Crystal; Case; Functional; Remark; Result
amorphous SiBCN containing 8 atomic percent hydrogen (modeled as Si28B24N54C8H10); reaction Si-C + H2 → Si-H + H-C of one molecule with one Si-C bond, molecule in place ahead of cleavage of one typical 1.9 Å bond, between the attacked Si center with 2 N and 2 C ligands and a leaving C connected to 2 B and 2 Si at 95, 115 and 130 degrees to that bond; r2SCAN+rVV10; the glass is a bond-switching model; "leaving-group distance d(Si–C_lg) at the attacked Si 1.93 angstrom; d(Si–H) between the attacked atom and the attacking atom from the molecule 1.92 angstrom; H(attacking)–H(transferred) distance 0.74 angstrom; leaving C–transferred H separation 2.04 angstrom"
Si22C22O33H66 supercell representing low-k OSG (SiCOH) with one terminal methyl per Si; reaction Si-CH3 + H2O → Si-OH + CH4 of one molecule with one Si-CH3 bond, molecule in place ahead of cleavage of one typical 1.84 Å bond, between the attacked Si center with 3 O and 1 C ligands and a leaving C connected to 3 H and 1 Si at 111, 111 and 111 degrees to that bond; r2SCAN+rVV10; the glass is a bond-switching model; "leaving-group distance d(Si–C_lg) at the attacked Si 1.84 angstrom; internuclear distance r between the attacked silicon and the oxygen of the attacking molecule 4.05 angstrom; distance of the transferred hydrogen atom from the molecule's oxygen atom 0.97 angstrom; leaving C–transferred H separation 3.97 angstrom"
organosilicate glass (SiCOH) with 25% of the bridging O atoms replaced by CH2 (Si32C16O48H32 supercell); reaction Si-C + NH3 → Si-NH2 + H-C of one molecule with one Si-C bond, at one 1.84 Å bond picked for a low product, with the attacked Si bonded to 3 O and 1 C, and the leaving C to 2 H and 2 Si at angles of 106°, 111° and 117° to the bond, with the molecule beside it, before it reacts; r2SCAN+rVV10; the glass is a bond-switching model; "leaving-group distance d(Si–C_lg) at the attacked Si 1.84 angstrom; internuclear distance r between the attacked silicon and the nitrogen of the attacking molecule 4.70 angstrom; distance of the transferred hydrogen atom from the molecule's nitrogen atom 1.02 angstrom; leaving C–transferred H separation 4.15 angstrom"
hydrogenated amorphous SiCN with 39 atomic percent hydrogen (simulated as Si36N22C28H54); reaction Si-C + H2 → Si-H + H-C of one molecule with one Si-C bond, pre-reaction complex at one 1.95 Å Si–C bond chosen for a low-energy transition state, attacked Si bonded to 2 N and 2 C, leaving C bonded to 1 H and 3 Si at 85°, 108° and 122° to that bond; r2SCAN+rVV10; the glass is a bond-switching model; "leaving-group distance d(Si–C_lg) at the attacked Si 1.95 angstrom; d(Si–H) between the attacked atom and the attacking atom from the molecule 3.91 angstrom; H(attacking)–H(transferred) distance 0.75 angstrom; leaving C–transferred H separation 3.66 angstrom"